Compound; Space group; Case; Method; Remark; Result
Ru; P63/mmc; free-standing 1.07 nm thick (0001) film, 5 atomic layers, with 7.9 N atoms/nm² adsorbed in an ordered layer on the top face; r²SCAN; -; density of states at the Fermi level (per atom of the conductor) 0.997 states/(eV atom)
NiAl (nickel monoaluminide); Pm-3m; randomly located nickel vacancy defects (V_Ni), 6% of Ni sites, equivalent to 2.8 per 100 total lattice sites; LDA on PBEsol geometries; -; density of states at the Fermi level 0.39 states/(eV atom)
TaC (tantalum monocarbide); Fm-3m; Al randomly substituted for Ta, 12% of Ta sites, equivalent to 5.8 per 100 total lattice sites; LDA on PBEsol geometries; -; density of states at the Fermi level 0.28 states/(eV atom)
NbAs (niobium arsenide); I4_1md; free-standing (001) nanofilm (thickness 1.18 nm), asymmetric slab of 8 atomic layers, ordered F adlayer (8.3 atoms/nm²) on the Nb-terminated top surface; PBEsol on rescaled r2SCAN geometries; -; density of states at the Fermi level (per atom of the conductor) 0.522 states/(eV atom)
AlIr; Pm-3m; free-standing (100) nanofilm (thickness 1.05 nm), 7-layer slab, Al-terminated on both sides; r²SCAN; magnetic here, unlike the bulk, perhaps spuriously; density of states at the Fermi level 0.244 states/(eV atom)
CoSi (cobalt monosilicide); P2_13; Ge randomly substituted for Si, 6% of Si sites, equivalent to 3.1 per 100 total lattice sites; r2SCAN on PBEsol geometries; -; density of states at the Fermi level 0.16 states/(eV atom)
Mo2N (dimolybdenum nitride); I4_1/amd; freestanding 0.8-nm-diameter nanowire oriented along the [100] direction, 18 atoms/cell, cell formula Mo12N6; PBEsol + non-self-consistent spin-orbit coupling on rescaled r2SCAN geometries; partly reconstructed from the ideal cut; density of states at the Fermi level 0.497 states/(eV atom)
Al (aluminum); Fm-3m; freestanding 0.59-nm-diameter nanowire oriented along the [111] direction, 12 atoms per unit cell; PBEsol on rescaled r2SCAN geometries; partly reconstructed from the ideal cut; density of states at the Fermi level (broadened, with the Fermi level inside its gap) 0.0048 states/(eV atom)
Mo (molybdenum); Im-3m; B atoms dispersed at random in the lattice interstices, N_defects/N_sites = 6.0/100; LDA on PBEsol geometries; -; density of states at the Fermi level 0.67 states/(eV atom)
Al3Ti (titanium trialuminide); I4/mmm; randomly located aluminum vacancy defects (V_Al), D0₂₂-type, defect concentration 4% on the aluminum sublattice, 3.1 per 100 sites overall; r2SCAN on PBEsol geometries; -; density of states at the Fermi level 0.49 states/(eV atom)
TiAl; P4/mmm; free-standing 0.6 nm diameter [110] nanowire, indices of the four-atom cell, 5 atoms per repeat, as Al3Ti2; r²SCAN; "magnetic here, unlike the bulk, perhaps spuriously; another spin state competes"; density of states at the Fermi level 0.683 states/(eV atom)
CuAl2 (copper dialuminide); I4/mcm; free-standing (110) nanofilm (thickness 1.84 nm), 17 atomic planes, both surfaces truncated at the Al plane 1.35 Å above the next Al plane, ordered array of 4.9 N adatoms per nm² on the upper surface; RPBE on rescaled r2SCAN geometries; -; density of states at the Fermi level (per atom of the conductor) 0.337 states/(eV atom)
Ru2Si; Pnma; freestanding 0.45-nm-diameter nanowire oriented along the [010] direction, 5 atoms/cell, cell formula Ru3Si2; PBEsol on rescaled r2SCAN geometries; -; density of states at the Fermi level 0.646 states/(eV atom)
amorphous Ta60Si15N25; -; melt-quenched; r2SCAN on PBEsol geometries; a learned potential made the glass; density of states at the Fermi level 0.41 states/(eV atom)
Cu (copper); Fm-3m; Al randomly substituted for Cu, N_defects/N_sites = 12.0/100; GGA-PBEsol; -; density of states at the Fermi level 0.30 states/(eV atom)
RhAl; Pm-3m; free-standing 1.12 nm thick (111) film, 13 atomic layers, both faces Al-terminated; PBEsol + non-self-consistent spin-orbit coupling on rescaled r2SCAN geometries; -; density of states at the Fermi level 0.479 states/(eV atom)
RuAl (ruthenium aluminide); Pm-3m; N atoms dispersed at random in the lattice interstices, N_defects/N_sites = 2.8/100; GGA-PBEsol; -; density of states at the Fermi level 0.81 states/(eV atom)
NiSi; Pnma; free-standing 0.77 nm diameter [100] nanowire, 20 atoms per repeat, as Ni10Si10; r²SCAN; partly reconstructed from the ideal cut; density of states at the Fermi level 0.482 states/(eV atom)
Co (cobalt); Fm-3m; free-standing (110) nanofilm (thickness 0.73 nm), 6 monolayers; RPBE on rescaled PBEsol geometries; -; density of states at the Fermi level 1.07 states/(eV atom)
a-Mo80P20; -; prepared by the melt-quenching technique; r2SCAN on PBEsol geometries; a learned potential made the glass; density of states at the Fermi level 0.69 states/(eV atom)
MoP (molybdenum phosphide); P-6m2; free-standing (0001) nanofilm (thickness 0.8 nm), 5-layer slab, P-terminated on both sides; RPBE on rescaled r2SCAN geometries; -; density of states at the Fermi level 1.14 states/(eV atom)
VSi2 (vanadium disilicide); P6_222; free-standing (10-10) nanofilm (thickness 0.35 nm), 5 atomic layers, symmetric Si termination, as-cut d12 = 0.64 Å to the subsurface Si layer; RPBE on rescaled r2SCAN geometries; functionals differ widely on its moments; density of states at the Fermi level 0.777 states/(eV atom)
a-Sc20Al80; -; prepared by the melt-quenching technique; r2SCAN on PBEsol geometries; a learned potential made the glass; density of states at the Fermi level 0.46 states/(eV atom)
HfN; Fm-3m; randomly placed H atoms on N sites, 12.0 per 100 lattice sites, or 24% of the N sites; GGA-PBEsol; -; density of states at the Fermi level 0.30 states/(eV atom)